First-principles data

compound & space group & system & theory & remark & result \\
\hline
diamond-cubic Ge & Fd-3m, #227 & Ga_Ge-N_Ge complex, at the measured lattice, charge -1, spin 1/2, about C3v symmetry, nucleus: Ge with 4 Ge at 2.45 to 2.48 Å, 4.21 Å from the atom with the most spin, mean of 6 alike & PBEsol on HSE06 geometries & the cell is far too small for this state; sensitive to the k-mesh & Voronoi atomic spin population ρ 0.014 electrons \\
hexagonal La2O3 & - & Al_La-F_O complex, charge 0, spin 1/2, on the O site with 6 La at a mean 2.73 Å, about C1 symmetry, nucleus: La with 7 O at 2.33 to 2.74 Å, 3.86 Å from the atom with the most spin & PBEsol on HSE06 geometries & the cell is far too small for this state & Voronoi atomic spin population ρ 0.008 electrons \\
rutile SnO2 & P42/mnm & Au on Sn's site, charge 0, spin 1/2, about C2h symmetry, nucleus: Sn with 6 O at 2.02 to 2.07 Å, 3.75 Å from the atom with the most spin, mean of 2 alike & DFT-HSE06 & - & Voronoi atomic spin population ρ 0.002 electrons; p contribution to the site's PAW-sphere spin magnetisation 0.001 electrons; d-projected spin magnetization within the atom's PAW sphere 0.003 electrons; Nf↑ − Nf↓ in the atom's PAW sphere 0.001 electrons \\
Si-I & - & Au_Si-Na_i complex, charge +1, spin 1/2, about Cs symmetry, nucleus: Si with 3 Si at 2.28 to 2.47 Å, 1 Au at 2.49 Å and 1 Na at 2.57 Å, 3.84 Å from the atom with the most spin & r2SCAN on HSE06 geometries & the ground state is unsure & Voronoi atomic spin population ρ -0.011 electrons \\
monoclinic ZrO2 & P21/c, #14 & Ge_Zr-Sr_Zr complex, charge -1, spin 1/2, about C1 symmetry, nucleus: O with 3 Zr at 2.05 to 2.18 Å, 2.72 Å from the atom with the most spin & r2SCAN on HSE06 geometries & this charge is never the stable one & Voronoi atomic spin population ρ 0.018 electrons \\
HfO2 & Pca21 & Ta on Hf's site, charge -2, spin 1/2, about C1 symmetry, nucleus: Hf with 7 O at 2.04 to 2.24 Å, 3.38 Å from the atom with the most spin & PBEsol on HSE06 geometries & this charge is never the stable one; the electron may be partly the host's own & Voronoi atomic spin population ρ 0.013 electrons \\
anatase TiO2 & I41/amd & Ni on Ti's site, charge -1, spin 1/2, about D2d symmetry, nucleus: Ti with 6 O at 1.85 to 1.99 Å, 3.75 Å from the atom with the most spin, mean of 4 alike & PBEsol on HSE06 geometries & - & Voronoi atomic spin population ρ 0.019 electrons \\
HfZrO4 & Pc, #7 & Si_Hf-O_i complex, polar orthorhombic phase, Hf and Zr in alternate (001) planes, charge +1, spin 1/2, about C1 symmetry, nucleus: Si with 6 O at 1.73 to 1.88 Å, part of the defect, 1.83 Å from the atom with the most spin & r2SCAN on HSE06 geometries & this charge is never the stable one & Voronoi atomic spin population ρ -0.007 electrons \\
4H-SiC & - & Ti_Si-N_i complex, 4H polytype, charge 0, spin 1/2, on the quasi-cubic site of Si, about Cs symmetry, nucleus: Si with 4 C at 1.85 to 1.90 Å, 4.14 Å from the atom with the most spin, mean of 2 alike & r2SCAN on HSE06 geometries & - & Voronoi atomic spin population ρ 0.008 electrons \\
cubic Y2O3 & Ia-3 & Cu on Y's site, charge -1, spin 1/2, on the Y site with 6 O at a mean 2.28 Å, about C1 symmetry, nucleus: Y with 6 O at 2.24 to 2.33 Å, 3.57 Å from the atom with the most spin & r2SCAN on HSE06 geometries & - & Voronoi atomic spin population ρ 0.002 electrons \\
w-AlN & - & Mo_Al, charge -1, spin 2, about C1 symmetry, nucleus: Al with 4 N at 1.86 to 1.91 Å, 3.17 Å from the atom with the most spin & DFT-HSE06 & - & Voronoi atomic spin population ρ 0.019 electrons; net s-electron spin within the atom's projector augmented-wave sphere 0.003 electrons; p contribution to the site's PAW-sphere spin magnetisation 0.004 electrons; d-projected spin magnetization within the atom's PAW sphere 0.003 electrons \\
theta-Al2O3 & C2/m, #12 & Ga_Al-Si_Al complex, charge 0, spin 1/2, on the Al site with 4 O at a mean 1.77 Å and the Al site with 4 O at a mean 1.77 Å, about C1 symmetry, nucleus: Si with 4 O at 1.66 to 1.72 Å, part of the defect and with the most spin & DD-PBE0 on HSE06 geometries & this charge is never the stable one & Voronoi atomic spin population ρ 0.262 electrons \\
zinc-blende GaAs & - & As_Ga-v_Ga complex, charge 0, spin 1/2, about C1 symmetry, nucleus: As with 3 Ga at 2.42 to 2.45 Å, 3.66 Å from the atom with the most spin & r2SCAN on HSE06 geometries & probably depends on the cell's size & Voronoi atomic spin population ρ 0.037 electrons \\
zinc-blende GaP & F-43m & Li on Ga's site, charge -1, spin 1/2, about C3v symmetry, nucleus: Ga with 4 P at 2.36 to 2.37 Å, 4.39 Å from the atom with the most spin, mean of 3 alike & DD-PBE0 on HSE06 geometries & - & Voronoi atomic spin population ρ -0.001 electrons \\